Computed values

| Formula | Space group | System | expt. | Method | Remark | Result |
|---|---|---|---|---|---|---|
| BeCd3S2Se2 | R3m | +1% biaxial strain in the (10-10) plane, other dimensions held | - | DFT-r2SCAN | doubtful | one-third of the trace of the high-frequency dielectric tensor 5.841; n∞ (orientational average) 2.417 |
| Zn₃BeS₂Se₂ | R3m, rhombohedral | - | - | DD-r2SCANH | - | calculated band gap 3.50 eV |
| YCuSe2 | P2/m | - | - | DFT-r2SCAN | - | CBM effective mass 0.37 m0 |
| MgSiO3 post-perovskite | Cmcm | - | MgSiO3 (enstatite, Pbca): formation enthalpy -1549 kJ/mol (298 K) | MACE-MPA-0 (machine-learned potential) | - | heat of formation -2.70 eV atom⁻¹ |